Task: estimate the r2SCAN ΔSCF result for interstitial Co in monoclinic HfO2 (space group P21/c) (charge -1, atom: Hf with 7 O at 2.04 to 2.35 Å and 1 Co at 2.57 Å, 2.6 Å from the defect) (remark: such values missed their lab check, which had only other elements; the frozen core may make Hf's shifts 10 to 20% too large).
Answer: initial-state part of the Hf 4f shift (relative to the perfect crystal) -0.62 eV